HSE06 on r2SCAN+rVV10 geometries predicts that polar orthorhombic (Pca21) Hf₀.₅Zr₀.₅O₂ with Ca on 6.25% of the cation sites and compensating vacancies on 3.12% of the O sites (epitaxial constraint: polar phase (001), biaxial strain 0%, orientation of lowest energy for this phase, 1 SQS, Hf₁₅Zr₁₅Ca₂O₆₂) (remark: not checked against measurements) has an energy relative to the polar Pca21 film of 0.0 meV per formula unit.
LDA predicts that tetragonal (P42/nmc) ZrO2 with Lu on 6.25% of the cation sites and compensating vacancies on 1.56% of the O sites (clamped to the polar phase's (001) plane at -2% biaxial strain, in its own lowest orientation, one quasi-random Zr30Lu2O63 cell) (remark: the same calculation in r2SCAN+rVV10 missed its lab check) has an energy relative to the polar Pca21 film of -32.3 meV per formula unit.
LDA gives Be-doped tetragonal (P42/nmc) ZrO₂ with Be on 3.12% of cation sites and compensating vacancies on 1.56% of O sites (epitaxial constraint: polar phase (111), biaxial strain -2%, orientation of lowest energy for this phase, 1 SQS, Zr₃₁BeO₆₃) (remark: the same calculation in r2SCAN+rVV10 missed its lab check) an energy relative to the polar Pca21 film of -47.9 meV per formula unit.
HSE06 on r2SCAN+rVV10 geometries gives Be-doped tetragonal (P42/nmc) HfO₂ with Be on 3.12% of cation sites and compensating vacancies on 1.56% of O sites (epitaxial constraint: polar phase (111), biaxial strain 0%, orientation of lowest energy for this phase, 1 SQS, Hf₃₁BeO₆₃) (remark: the same calculation in r2SCAN+rVV10 missed its lab check; the tetragonal cell is distorted, and is tetragonal only on average) an energy relative to the polar Pca21 film of 28.3 meV per formula unit.
HSE06 on r2SCAN+rVV10 geometries gives polar orthorhombic (Pca21) HfO2 with La on 6.25% of the cation sites and compensating vacancies on 1.56% of the O sites (clamped to the polar phase's (001) plane at -3% biaxial strain, in its own lowest orientation, one quasi-random Hf30La2O63 cell) (remark: not checked against measurements) an energy relative to the polar Pca21 film of -67.9 meV per formula unit.
PBEsol gives tetragonal (P42/nmc) Hf0.5Zr0.5O2 (clamped to the polar phase's (101) plane at -2% biaxial strain, in its own lowest orientation, one quasi-random Hf16Zr16O64 cell) (remark: the same calculation in r2SCAN+rVV10 missed its lab check) an energy relative to the polar Pca21 film of 49.4 meV per formula unit.
LDA gives monoclinic (P21/c) HfO2 with Sc on 6.25% of the cation sites and compensating vacancies on 1.56% of the O sites (clamped to the polar phase's (001) plane at 0% biaxial strain, in its own lowest orientation, one quasi-random Hf30Sc2O63 cell) (remark: not checked against measurements) an energy relative to the polar Pca21 film of -43.6 meV per formula unit.
r2SCAN+rVV10 predicts that tetragonal (P42/nmc) ZrO2 with Er on 6.25% of the cation sites and compensating vacancies on 1.56% of the O sites (clamped to the polar phase's (001) plane at -2% biaxial strain, in its own lowest orientation, one quasi-random Zr30Er2O63 cell) (remark: this method missed its lab check) has an energy relative to the polar Pca21 film of -13.9 meV per formula unit.
r2SCAN predicts that In-substituted Pbca ZrO₂ (antipolar orthorhombic), In/(all cations) = 6.25%, compensating O vacancy site fraction = 1.56% (epitaxial constraint: polar phase (001), biaxial strain 0%, orientation of lowest energy for this phase, 1 SQS, Zr₃₀In₂O₆₃) (remark: not checked against measurements) has an energy relative to the polar Pca21 film of -5.7 meV per formula unit.
HSE06 on r2SCAN+rVV10 geometries predicts that polar orthorhombic (Pca21) Hf₀.₅Zr₀.₅O₂ with Sr on 3.12% of the cation sites and compensating vacancies on 1.56% of the O sites (epitaxial constraint: polar phase (111), biaxial strain -3%, orientation of lowest energy for this phase, 1 SQS, Zr₁₆Hf₁₅SrO₆₃) (remark: not checked against measurements) has an energy relative to the polar Pca21 film of -0.3 meV per formula unit.
r2SCAN predicts that Y-doped orthorhombic Pbcn HfO₂ with 6.25% of cation sites doped and charge-compensating O vacancies on 1.56% of O sites (epitaxial constraint: polar phase (001), biaxial strain -2%, orientation of lowest energy for this phase, 1 SQS, Hf₃₀Y₂O₆₃) (remark: not checked against measurements) has an energy relative to the polar Pca21 film of 15.7 meV per formula unit.
r2SCAN+rVV10 gives Sr-doped tetragonal (P42/nmc) Hf₀.₅Zr₀.₅O₂ with Sr on 6.25% of cation sites and compensating vacancies on 3.12% of O sites (epitaxial constraint: polar phase (111), biaxial strain -2%, orientation of lowest energy for this phase, 1 SQS, Hf₁₅Zr₁₅Sr₂O₆₂) (remark: this method missed its lab check; the tetragonal cell is distorted, and is tetragonal only on average) an energy relative to the polar Pca21 film of -37.0 meV per formula unit.